HSE gives Os on the Al site in α-Al2O3 [R-3c] (charge 0, spin 1/2, about C3 symmetry, nucleus: Al with 6 O at 1.85 to 1.97 Å, 2.81 Å from the atom with the most spin, mean of 3 alike) (remark: the isotropic part lacks core polarization) a ²⁷Al principal hyperfine constant A_ii (smallest in magnitude) of 4.13 MHz, an intermediate-magnitude principal value of the ²⁷Al hyperfine tensor of 4.27 MHz and an aluminum-27 A-tensor principal value with the largest magnitude of 6.29 MHz.

HSE gives C on N's site next to Ga on Al's site in wurtzite AlN [P63mc] (charge +1, spin 1, about C1 symmetry, nucleus: Al with 3 N at 1.85 to 1.89 Å and 1 C at 1.98 Å, 1.98 Å from the atom with the most spin) (remark: the isotropic part lacks core polarization) a ²⁷Al principal hyperfine constant A_ii (smallest in magnitude) of -14.4 MHz, an intermediate-magnitude principal value of the ²⁷Al hyperfine tensor of -21.2 MHz and an aluminum-27 A-tensor principal value with the largest magnitude of -21.4 MHz.